compound	space group	functional	result
HfNbTe₄	P2/m	r²SCAN+rVV10	N(EF) including spin-orbit coupling 0.37 per eV per atom
ZnNiO₂	R-3m	r²SCAN+U	n(Zn 3d) per atom summed over filled states 9.9; occupied Zn 3d band centre relative to the VBM -4.98 eV; n(Ni 3d) per atom summed over filled states 8.2; occupied Ni 3d band centre relative to the VBM -2.89 eV; n(O 2p) per atom summed over filled states 5.3; occupied O 2p band centre relative to the VBM -3.31 eV